First-principles data

Formula & Space group & Case & Method & Remark & Result \\
\hline
cubic yttrium(III) oxide & Ia-3, No. 206 & vacancy–Ge defect pair (VO–GeY), charge 0, spin 1/2, on the Y site with 6 O at a mean 2.28 Å, about C1 symmetry, nucleus: O with 3 Y at 2.14 to 2.23 Å, 3.0 Å from the atom with the most spin & r2SCAN on HSE06 geometries & this charge is never the stable one; in a test radical the isotropic part was over 25% off the all-electron value & Fermi contact hyperfine coupling a_iso of ¹⁷O -34.4 MHz; uniaxial hyperfine constant b of the oxygen-17 nucleus (A∥ = a + 2b) -6.27 MHz \\
α-aluminium oxide & R-3c, No. 167 & Cu–Ga defect pair (Cu_i–Ga_Al), charge 0, spin 1/2, about C3 symmetry, nucleus: O with 3 Al at 1.84 to 2.04 Å and 1 Ga at 1.92 Å, 1.92 Å from the atom with the most spin, mean of 3 alike & r2SCAN on HSE06 geometries & this charge is never the stable one; in a test radical the isotropic part was over 25% off the all-electron value & Fermi contact hyperfine coupling a_iso of ¹⁷O -40.9 MHz; uniaxial hyperfine constant b of the oxygen-17 nucleus (A∥ = a + 2b) -5.65 MHz \\
monoclinic ZrO2 & P21/c & Hf on Zr's site next to Si on Zr's site, charge -1, spin 1/2, about C1 symmetry, nucleus: O with 1 Si at 1.66 Å, 1 Hf at 2.12 Å and 1 Zr at 2.22 Å, 1.66 Å from the atom with the most spin & DD-PBE0 on HSE06 geometries & - & Fermi contact hyperfine coupling a_iso of ¹⁷O -62.6 MHz; uniaxial hyperfine constant b of the oxygen-17 nucleus (A∥ = a + 2b) -8.77 MHz; ¹⁷O nuclear quadrupole coupling e²Qq/h -3.26 MHz; atomic spin population (Voronoi partitioning) 0.054 electrons \\
monoclinic hafnium dioxide & P2_1/c, No. 14 & W–Ca defect pair (WHf–CaHf), charge -1, spin 1/2, about C1 symmetry, nucleus: O with 1 W at 1.94 Å and 2 Hf at 2.14 to 2.16 Å, 1.94 Å from the atom with the most spin & r2SCAN on HSE06 geometries & in a test radical the isotropic part was over 25% off the all-electron value & Fermi contact hyperfine coupling a_iso of ¹⁷O -0.41 MHz; uniaxial hyperfine constant b of the oxygen-17 nucleus (A∥ = a + 2b) -4.95 MHz \\
zircon-type hafnium orthosilicate & - & Sn replacing Hf (SnHf), charge -1, spin 1/2, about D2d symmetry, nucleus: O with 1 Si at 1.61 Å, 1 Hf at 2.08 Å and 1 Sn at 2.39 Å, 2.39 Å from the atom with the most spin, mean of 4 alike & DD-PBE0 on HSE06 geometries & this charge is never the stable one & Fermi contact hyperfine coupling a_iso of ¹⁷O -27.6 MHz; uniaxial hyperfine constant b of the oxygen-17 nucleus (A∥ = a + 2b) -6.43 MHz; ¹⁷O nuclear quadrupole coupling e²Qq/h -3.22 MHz; atomic spin population (Voronoi partitioning) 0.044 electrons \\
HfZrO4 & Pc & Mg on Hf's site next to Ta on Hf's site, polar orthorhombic phase, Hf and Zr in alternate (001) planes, charge 0, spin 1/2, about C1 symmetry, nucleus: O with 1 Hf at 2.06 Å and 2 Zr at 2.06 to 2.17 Å, 2.82 Å from the atom with the most spin & r2SCAN on HSE06 geometries & in a test radical the isotropic part was over 25% off the all-electron value & Fermi contact hyperfine coupling a_iso of ¹⁷O -5.77 MHz; uniaxial hyperfine constant b of the oxygen-17 nucleus (A∥ = a + 2b) -4.48 MHz \\
monoclinic gallia & - & Zn–Si defect pair (ZnGa–SiGa), charge +1, spin 1/2, on the Ga site with 4 O at a mean 1.84 Å and the Ga site with 4 O at a mean 1.84 Å, about C1 symmetry, nucleus: O with 3 Ga at 1.87 to 2.01 Å, 2.4 Å from the atom with the most spin & DD-PBE0 on HSE06 geometries & - & Fermi contact hyperfine coupling a_iso of ¹⁷O -51.4 MHz; uniaxial hyperfine constant b of the oxygen-17 nucleus (A∥ = a + 2b) -36.3 MHz; ¹⁷O nuclear quadrupole coupling e²Qq/h 1.65 MHz; atomic spin population (Voronoi partitioning) 0.213 electrons \\
α-quartz GeO2 & P3121 & Hf on Ge's site next to N on O's site, charge +1, spin 1, about C1 symmetry, nucleus: O with 2 Ge at 1.74 Å, 3.04 Å from the atom with the most spin & PBEsol on HSE06 geometries & - & Fermi contact hyperfine coupling a_iso of ¹⁷O -4.29 MHz; uniaxial hyperfine constant b of the oxygen-17 nucleus (A∥ = a + 2b) -1.46 MHz; ¹⁷O nuclear quadrupole coupling e²Qq/h -7.15 MHz; atomic spin population (Voronoi partitioning) 0.018 electrons \\
anatase TiO2 & I41/amd & N on O's site next to N on O's site, charge -1, spin 1/2, about C1 symmetry, nucleus: O with 3 Ti at 1.92 to 2.00 Å, 2.53 Å from the atom with the most spin & DD-PBE0 on HSE06 geometries & this charge is never the stable one & Fermi contact hyperfine coupling a_iso of ¹⁷O -1.40 MHz; uniaxial hyperfine constant b of the oxygen-17 nucleus (A∥ = a + 2b) -2.35 MHz; ¹⁷O nuclear quadrupole coupling e²Qq/h -1.08 MHz; atomic spin population (Voronoi partitioning) 0.015 electrons \\
MgO & Fm-3m & Na on Mg's site, charge 0, spin 1/2, about Cs symmetry, nucleus: O with 6 Mg at 2.09 to 2.14 Å, 2.88 Å from the atom with the most spin & PBEsol on HSE06 geometries & HSE06, which gave the structure, may spread the hole too far; its structure isn't quite that of the measured centre & Fermi contact hyperfine coupling a_iso of ¹⁷O -1.36 MHz; uniaxial hyperfine constant b of the oxygen-17 nucleus (A∥ = a + 2b) -6.93 MHz; ¹⁷O nuclear quadrupole coupling e²Qq/h -0.72 MHz; atomic spin population (Voronoi partitioning) 0.044 electrons \\
low quartz (silicon dioxide) & - & Hg replacing Si (HgSi), charge -1, spin 1/2, about C2 symmetry, nucleus: O with 2 Si at 1.62 to 1.63 Å, 4.41 Å from the atom with the most spin, mean of 2 alike & PBEsol on HSE06 geometries & - & Fermi contact hyperfine coupling a_iso of ¹⁷O -0.25 MHz; uniaxial hyperfine constant b of the oxygen-17 nucleus (A∥ = a + 2b) -2.89 MHz; ¹⁷O nuclear quadrupole coupling e²Qq/h -4.64 MHz; atomic spin population (Voronoi partitioning) 0.016 electrons \\